Q: What does r²SCAN give for Ti2Rh3 (space group I4/mmm)?
A: The distance between the nearest titanium and rhodium atoms is 2.52 Å.

Q: What does r²SCAN give for LaY₃S₄ (space group Cmmm)?
A: The Re(ε) at 633 nm is -5.8 and the imaginary part of the dielectric function at 633 nm is 2.3.

Task: estimate the r²SCAN result for LiCdPdF₆ (space group P4₂nm).
Answer: volume magnetization μ0M 0.10 T

Task: estimate the r²SCAN result for Sr6Rh2Au (space group P-31m).
Answer: plasma energy 2.15 eV, RMS Fermi velocity 3.34 ×10⁵ m/s, λ × ρ0 38.5 ×10⁻¹⁶ Ω m², smallest intraband plasma frequency 2.06 eV, largest principal plasma frequency 2.19 eV and product of resistivity and electron mean free path along the most favourable axis 38.2 ×10⁻¹⁶ Ω m²

Q: What does r2SCAN+rVV10 shifted to the HSE06 gap give for ordered CsCuSe₀.₅S₀.₅ (space group Amm2)?
A: The long-wavelength refractive index is 2.03, the high-frequency dielectric constant is 4.11, the refractive index at 589 nm is 2.19, the long-wavelength Δn is 0.356, the birefringence at 589 nm is 0.592 and the lowest photon energy with direct absorption coefficient α_dir ≥ 1 μm⁻¹ is 2.61 eV.

Q: What does r2SCAN+rVV10 give for C₂₄H₃₇AuCl₄O₁₀ (space group P-1)?
A: The formation energy per atom is -0.4 eV per atom.

Q: What does r²SCAN give for NbNi₉Al₂ (space group P4/mmm)?
A: The elastic tensor component C11 is 302 GPa, the elastic tensor component C12 is 164 GPa, the elastic tensor component C13 is 172 GPa, the elastic tensor component C33 is 288 GPa, the elastic tensor component C44 is 147 GPa and the elastic tensor component C66 is 137 GPa.

Task: estimate the r²SCAN result for AgBi₂F₈ (space group C2/m).
Answer: abs(m_spin) on Ag (SOC) 0.48 μ_B

Task: estimate the r²SCAN result for V₂MnFe (space group P4/mmm).
Answer: Mn NQCC (absolute value) 4.33 MHz, highest-frequency Mn NQR line 1.30 MHz, electric field gradient (EFG) Vzz at iron nuclei 0.77 ×10²¹ V/m² and (Vxx − Vyy)/Vzz at the Fe site 0.00

Task: estimate the r²SCAN result for Pd₈Zn₂P (space group P4/mmm).
Answer: 4d-projected local density of states at the Fermi level per eV per palladium atom 0.55, 3d-projected local density of states at the Fermi level per eV per zinc atom 0.017 and 3p-projected local density of states at the Fermi level per eV per phosphorus atom 0.37

Q: What does r²SCAN give for Sr2Pd4Sn3As (space group P-4m2)?
A: The electric field gradient (EFG) Vzz at strontium nuclei is -0.97 ×10²¹ V/m², the (Vxx − Vyy)/Vzz at the Sr site is 0.02, the Sr NQCC (absolute value) is 7.16 MHz, the highest-frequency Sr NQR line is 1.19 MHz, the electric field gradient (EFG) Vzz at arsenic nuclei is -10.8 ×10²¹ V/m² and the (Vxx − Vyy)/Vzz at the As site is 0.00.

Q: What does r²SCAN give for MgCu5 (space group C2/m)?
A: The Fermi-level density of states is 0.29 per eV per atom.

Task: estimate the r²SCAN result for TlPd₂S₃ (space group P-3m1).
Answer: ab-plane hole mass 0.70 m_e and mh* along c 0.38 m_e

Task: estimate the r²SCAN result for GaZr₆N₄ (space group Cmcm).
Answer: Re(ε) at 633 nm -4.5 and imaginary part of the dielectric function at 633 nm 17

Task: estimate the r²SCAN result for Sc3Au4Ge2Si2 (space group Immm).
Answer: plasma energy 2.76 eV, RMS Fermi velocity 4.94 ×10⁵ m/s, λ × ρ0 35.9 ×10⁻¹⁶ Ω m², smallest intraband plasma frequency 1.96 eV, largest principal plasma frequency 3.62 eV and product of resistivity and electron mean free path along the most favourable axis 23.5 ×10⁻¹⁶ Ω m²

Task: estimate the r²SCAN result for Pr₁₂Pt₇In (space group I4/mcm).
Answer: indium 5p occupation number per atom 2.2 and barycentre of the filled part of the In 5p band referenced to the Fermi energy -1.45 eV